Simulation summary

Within r²SCAN molecular dynamics, the recoil ejection of Sr from the surface of bare tetragonal SrTiO3(001), SrO-ended (kick along the outward normal to the Sr atom, which has 8 Sr-O bonds to the surface and lies 0.19 Å below the highest atom, 1.21 nm² cell at 0 K, one trajectory after a recoil of 11.77 eV) is found to have an E_kin,⊥ of the Sr atom at 102.47 fs of 1.57 eV, an E_kin,⊥ of the Sr atom at 132.47 fs of 0.94 eV and an E_kin,⊥ of the Sr atom at 171.47 fs of 0.69 eV. Within r²SCAN molecular dynamics, one impact of a neutral 50 eV Ar atom on rearranged form of amorphous SiO2 with F (incident along the normal, on a line that passes 0.81 Å from F at the top and 1.47 Å from Si 1.3 Å below the top, slab at 0 K, depths below the host's highest atom, negative above it) (remark: one trajectory, not a mean; a learned potential made the glass) is found to have a distance of the incident particle from the nearest target atom 24.6 fs into the simulation of 2.21 Å, a distance of the incident particle from the nearest target atom 31.2 fs into the simulation of 2.63 Å, a distance of the incident particle from the nearest target atom 67.4 fs into the simulation of 1.87 Å, a distance of the incident particle from the nearest target atom 187.8 fs into the simulation of 2.17 Å, a distance of the incident particle from the nearest target atom 421.1 fs into the simulation of 2.90 Å and a distance of the incident particle from the nearest target atom 670.5 fs into the simulation of 2.53 Å. Within LAK on r²SCAN geometries, a Ga atom (bonded to 4 O; 3.87 Å from the defect) at interstitial H (charge -1; as H on metal; nearest metals Zn at 1.5 Å, Zn at 2.0 Å, Zn at 2.7 Å, Zn at 2.8 Å and Zn at 3.0 Å) in a-GaZnO (Ga:Zn = 1:5) (remark: such values missed their lab check; a learned potential made the glass; usually not the lowest form at this charge; the sign means little, as η is near 1) is found to have a ⁷¹Ga C_Q of 13.5 MHz. Within harmonic transition-state theory on rev-vdW-DF2, the reaction [CH3][N]1[SiH2]2[N]([CH3])[C]12[CH3]* → cyclo[C(CH3)(NCH3)N(CH3)SiH2]* on Ni/Si-terminated NiSi(010) (axes b < a < c) (remark: this method missed its lab check on barriers; a bond is so stretched that an adsorbate may be little more than its pieces; further bonds break past the saddle) is found to have a log10 of the forward rate coefficient in s⁻¹ at 200 °C of 7.3, a log10 of the forward rate coefficient in s⁻¹ at 300 °C of 8.4 and a log10 of the forward rate coefficient in s⁻¹ at 400 °C of 9.2. Within PBEsol, the band of the antisymmetric C-H stretch of CH3 bonded to Si (6 modes per cell) at the reacting site after the step O-H* + SiMe3(NMe2) → O-SiMe3* + HNMe2 on a-HfO2 (6.7 OH/nm²) (1.2 nm² cell) (remark: not checked against measurements; one small patch, and a learned potential made the glass; the product may have lower forms; rough, from few k-points) is found to have a total in-plane IR intensity per cell (both components added) of 30 km/mol. Within r²SCAN with half a core hole, an O atom (neighbours Ga at 1.85 Å (which has 4 O), Ga at 1.90 Å (4 O), Zn at 1.92 Å (4 O); 2.28 Å from the defect) at an O vacancy (charge 0; the missing O was bonded to 1 In, 1 Ga and 2 Zn; nearest metals In at 1.5 Å, Zn at 1.8 Å, Ga at 2.0 Å, Zn at 2.5 Å and Ga at 3.6 Å) in amorphous mixed oxide of indium, gallium and zinc in the atomic proportions 1:3:2 (1 eV broadening, energy scale calibrated to ZnO's measured peak) (remark: not checked against measurements; a learned potential made the glass) is found to have an oxygen K-edge photoabsorption cross section at peak 1 of 2 of 1.19 Mb and an O K-edge XAS peak cross-section (peak 2 of 2) of 0.81 Mb. Interstitial titanium in ordered ZnSe0.25S0.75 (#215) (an ordered alloy) was studied in G0W0@r²SCAN + r²SCAN relaxation energies (remark: a lower state may be missing; less sure for a partly filled d or f shell; an unsure finite-size correction; a charge may not be stable; the host's gap may be too narrow; a doubtful quasiparticle; not converged with the cell's size; not checked against measurements), where its (4+/3+) transition level above the valence band equals 0.56 eV. In on Ni's site in Ni2Al3 (P-3m1) (rich limits set by the pure elements or spontaneous vacancies, ignoring other compounds) was studied in RPBE on r²SCAN geometries (remark: not checked against measurements), where its defect formation energy of dissolved In, Ni-rich chemical potentials, bulk In reference equals 2.89 eV and its defect formation energy of dissolved In, Al-rich chemical potentials, bulk In reference equals 1.40 eV. An O atom (neighbours Ga at 1.84 Å (which has 5 O), Ga at 1.93 Å (5 O), Ga at 1.94 Å (5 O)) in amorphous Ga2O3 (defect-free, quenched sample 5) was studied in LAK ΔSCF on r²SCAN geometries (remark: not checked against measurements; a learned potential made the glass), where its O 1s core-level shift (CLS) from the mean O binding energy in the pristine film equals -0.68 eV. Within r²SCAN+rVV10, a shorted capacitor of tetragonal (P4mm) PbZr0.5Ti0.5O3 (001) between LaO-ended LaNiO3(001) electrodes (17 cation planes thick, ending in (Zr,Ti)O2, ordered alloy, cubic perovskite LaNiO3 strained to fit the film, abrupt single-domain model, at the interface that the polarization points toward) (remark: not checked against measurements; the electrode is strained by up to 5.1%) is found to have an areal density of contacts between titanium in the film and lanthanum in the electrode of 12.6 per nm², a minimum d(Ti–La) across the interface (film Ti, electrode La) of 3.75 Å, an average Ti(film)–La(electrode) bond length of 3.75 Å, an areal density of contacts between zirconium in the film and lanthanum in the electrode of 12.6 per nm², a minimum d(Zr–La) across the interface (film Zr, electrode La) of 3.80 Å and an average Zr(film)–La(electrode) bond length of 3.80 Å. Within r2SCAN, monoclinic (P21/c) ZrO2 with Sn on 6.25% of the cation sites (clamped to the polar phase's (001) plane at -2% biaxial strain, in its own lowest orientation, one quasi-random Zr30Sn2O64 cell) (remark: not checked against measurements) is found to have a calculated energy band gap (counting any defect levels) of 4.11 eV. Te on Si's site next to interstitial N in diamond cubic Si (Fd-3m) (in its lowest form at each charge) was studied in DD-r²SCAN, where its algebraically smallest eigenvalue of Pij, the elastic dipole tensor, in the +1 charge state with EF at the valence-band edge (positive if the crystal expands) equals 8.5 eV, its intermediate principal value of the force dipole tensor (elastic dipole, positive for dilation of the crystal) in the +1 charge state, EF at the valence band top equals 8.8 eV and its P1 in the +1 charge state for EF = Ev (elastic dipole principal values ordered P1 ≥ P2 ≥ P3, positive for dilatation of the crystal) equals 23.4 eV. Within HSE06//r²SCAN+rVV10, a single Bi adatom on clean α-Al2O3(0001) (remark: the same calculation in r2SCAN+rVV10 missed its lab check on barriers) is found to have an Ed (hopping, easiest direction) of 0.422 eV. Within HSE06, a regular N atom (as a self-trapping site) near the interface of SiO2 on Si3N4 (3.1 Å into the amorphous Si3N4 from interface 1, at a site bonded to 3 Si) (remark: one site in one model) is found to have a net spin magnetic moment in charge state -2 of 0.00 μB. the elementary step CCCHC(O)CO* + * → CCCHC(C)O* + O* on Rh(100) was studied in optB88-vdW//rev-vdW-DF2 (remark: not checked against measurements), where its reaction energy for separately adsorbed reactants and products equals 0.17 eV. Within ωB97M-V/SMD//B3LYP-D4, Si–F bond cleavage in Si(OH)3-F by H2O in aqueous solution (4 further explicit waters, in pure water, associative path) (remark: this method missed its lab check) is found to have a Δ‡G at 25 °C (greatest increase from the reactants or any preceding local minimum) of 73.6 kJ/mol and a common logarithm of the transition-state theory (TST) rate per bond per second in pure water at 25 °C of -0.1. gaseous MoCl5(thf)⁺ (singlet, cation of: pentachloro(tetrahydrofuran)molybdenum) was studied in ωB97X-D3(BJ), where its vibrational zero-point energy equals 3.488 eV. Within optB86b-vdW on r²SCAN geometries, germanium on the tantalum site in Ta4N3 (#139) (vacancy-ordered rock-salt structure, the lowest of the inequivalent sites) (remark: not checked against measurements) is found to have a dissolution energy of Ge with elemental bulk Ge and Ta as reference states of 2.42 eV. the elementary step H2* → 2 H* on the Al-terminated (110) surface of Al3Ta bearing 6.5 preadsorbed I per nm² (1.4 nm² cell) was studied in RPBE//rev-vdW-DF2 (remark: not checked against measurements; the surface itself rearranges; the layer rearranges into a lower form than its reference; the layer has a lower arrangement that the search missed), where its reaction energy for separately adsorbed reactants and products equals 0.02 eV. Within r2SCAN, a Zn atom (bonded to 4 O; 3.95 Å from the defect) at an O vacancy (charge 0; the missing O was bonded to 3 Ga; nearest metals Ga at 1.4 Å, Ga at 1.7 Å, Ga at 2.4 Å, Zn at 3.4 Å and Zn at 3.7 Å) in a-GaZnO (Ga:Zn = 1:2) (remark: such values missed their lab check; a learned potential made the glass; includes a lasting rearrangement of the glass) is found to have a ⁶⁷Zn quadrupole coupling C_Q (eQV_zz/h) of 31.3 MHz and an EFG asymmetry parameter η of 0.24. Within r2SCAN, anatase TiO2 (I41/amd) containing 9.1×10²⁰ cm⁻³ substitutional W on Ti sites (3.12% site fraction) (periodic array of neutral dopants, at the undoped r2SCAN lattice, no spin-orbit coupling) (remark: not checked against measurements) is found to have a doped-to-undoped band velocity ratio at the Fermi surface, corrected for supercell band folding of 0.97, a spectral weight of the unfolded band at the Fermi surface of 95 %, a W character of the band at the Fermi surface of 9.2 % and a Fermi-surface band character from the original atom on the dopant site, before substitution of 3.0 %. A Ga atom (neighbours O at 1.81, 1.82 and 1.87 Å; nearest metal Ga at 2.80 Å; 1.83 Å from the defect) with the most spin in its sphere at an O vacancy with one H 2.5 Å away (charge 0; as H on metal; the missing O was bonded to 2 Ga and 1 Zn; the metals nearest to the vacant site are Ga at 1.7 Å, Ga at 1.8 Å, Zn at 2.4 Å, Ga at 2.9 Å and Ga at 3.1 Å) in a-GaZnO (Ga:Zn = 5:1) was studied in r2SCAN (remark: a learned potential made the glass; this form is never the stable one in HSE06), where its spin-up minus spin-down s-electron count in the atomic PAW sphere equals 0.060 electrons, its on-site p spin magnetisation within the PAW radius equals 0.103 electrons and its d-projected spin population within the atomic PAW sphere equals 0.014 electrons. Within HSE06 on r²SCAN+rVV10 geometries, O-doped wurtzite AlN with O on 6.25% of anion sites and charge-compensating vacancies on 2.08% of cation sites ((0001) film at -1% biaxial strain, Al47N45O3 cell, uniform polarization reversal through the layered hexagonal structure) (remark: not checked against measurements) is found to have a switching barrier Eb of 479.5 meV per formula unit. gaseous Co(CO)2(NO)(PMe3) (name: dicarbonyl(nitrosyl)(trimethylphosphine)cobalt) was studied in G0W0@ωB97X-D3(BJ)//ωB97X-D3(BJ) (remark: not checked against measurements; spin-contaminated), where its ionisation energy of occupied level 1, counted from the highest, degenerate levels grouped equals 7.5 eV, its ionisation energy of occupied level 2, counted from the highest, degenerate levels grouped equals 7.7 eV, its ionisation energy of occupied level 3, counted from the highest, degenerate levels grouped equals 7.7 eV, its ionisation energy of occupied level 4, counted from the highest, degenerate levels grouped equals 7.8 eV, its ionisation energy of occupied level 5, counted from the highest, degenerate levels grouped equals 8.2 eV and its ionisation energy of occupied level 6, counted from the highest, degenerate levels grouped equals 8.5 eV. Within PBEsol on HSE06 geometries, a complex of a missing aluminum atom and sulfur on the nitrogen site in aluminum nitride (AlN) (charge 0, spin 1, about Cs symmetry, nucleus: Al with 4 N at 1.88 to 1.89 Å, 1.89 Å from the atom with the most spin, mean of 2 alike) (remark: the isotropic part lacks core polarization) is found to have an a_iso(²⁷Al) of -10.4 MHz and a ²⁷Al anisotropic hyperfine constant b (A∥ = a + 2b) of 0.55 MHz. Si segregated to a substitutional site at the Σ5 (310)[001] STGB in fcc Cu (one Si atom per 0.20 nm² of boundary, pulled along its normal at 0 K with the lateral lattice held, 40-site bicrystal 3.6 Å across at its narrowest with boundaries 12 Å apart) was studied in r2SCAN (remark: not checked against measurements; usually a few % past an instability), where its ideal strength in tension, taken as the highest normal stress equals 15.0 GPa. The metal atom (of those within 4 Å) whose 1s level changes most at interstitial H (charge +1) in a-InGaO (In:Ga = 3:1) was studied in LAK ΔSCF on r²SCAN geometries (remark: not checked against measurements; a learned potential made the glass; without the cell's charged background, about 0.2 eV higher per unit of positive charge; some sites include a lasting rearrangement of the glass), where its mean In 3d core-level binding-energy shift over 25 In sites (relative to the In mean in the defect-free film) equals 0.20 eV, its In 3d BE shift vs. the defect-free film's In mean (lowest of 25 In sites) equals -0.45 eV, its shift in In 3d core-electron binding energy (ΔCEBE) from the In average of the film without defects, maximum of 25 indium sites equals 0.76 eV, its mean In 3d core-level binding-energy shift over the 8 sites bonded to 5 O (relative to the In mean in the defect-free film) equals 0.25 eV and its mean In 3d core-level binding-energy shift over the 15 sites bonded to 6 O (relative to the In mean in the defect-free film) equals 0.15 eV. a (001)-oriented SrNbO3/P4mm-KNbO3/SrNbO3 heterostructure with SrO-terminated electrodes under short-circuit boundary conditions (17 cation planes thick, ending in NbO2, cubic perovskite SrNbO3 strained to fit the film, started as one domain, polarity named as it started, planes counted from the interface that the polarization points away from) was studied in r²SCAN+rVV10 (remark: not checked against measurements; the film split into two opposed domains, so its polarization and field are only means), where its out-of-plane polar shift between the cation and anion sublattices at cation layer 1 equals 0.26 Å, its out-of-plane polar shift between the cation and anion sublattices at cation layer 2 equals 0.21 Å, its out-of-plane polar shift between the cation and anion sublattices at cation layer 3 equals 0.20 Å, its out-of-plane polar shift between the cation and anion sublattices at cation layer 4 equals 0.11 Å, its out-of-plane polar shift between the cation and anion sublattices at cation layer 5 equals 0.16 Å and its out-of-plane polar shift between the cation and anion sublattices at cation layer 6 equals 0.09 Å. the reaction SiH2Cl2* → SiHCl2* + H* on Si-terminated MnP-type RhSi(011) (axes b < a < c) precovered with 8.8 Cl per nm² (1.58 nm² cell) was studied in RPBE//rev-vdW-DF2 (remark: not checked against measurements; the layer rearranges into a higher form than its reference, and a lower one may exist; an adsorbed state may be short-lived), where its reaction energy for separately adsorbed reactants and products equals 1.02 eV. the gas-phase ligand exchange Cu(P(CH3)3)Cp + AlCl3 → Cu(P(CH3)3)Cl + AlCpCl2 was studied in ωB97M-V//ωB97X-D3(BJ) (remark: not checked against measurements), where its enthalpy of reaction at 298 K equals 0.6 kJ/mol, its reaction free energy ΔG at 100 °C and 1 bar equals -2.2 kJ/mol, its reaction free energy ΔG at 200 °C and 1 bar equals -3.1 kJ/mol, its reaction free energy ΔG at 300 °C and 1 bar equals -3.9 kJ/mol and its reaction free energy ΔG at 400 °C and 1 bar equals -4.7 kJ/mol. Rh on In's site in zinc-blende InP (F-43m) (net spin 0 μB at charge +2 and 1 μB at charge +1) was studied in DD-r²SCAN (remark: from an extrapolated curve; such barriers missed their lab check, and real ones can be far lower), where its classical e⁻ capture barrier (CCD curve crossing, q_initial = +2) equals 1.57 eV. diamond (Fd-3m) with Bi on 0.781% of the C sites (1.4×10²¹ cm⁻³) (periodic array of neutral dopants, at the undoped r2SCAN lattice, no spin-orbit coupling) was studied in r2SCAN (remark: not checked against measurements; its carriers are neither clearly free nor bound), where its electron–dopant coupling strength (RMS matrix element × cell volume, Δk = 0.88 Å⁻¹, 0.00 eV from the CB edge) equals 18 eV Å³.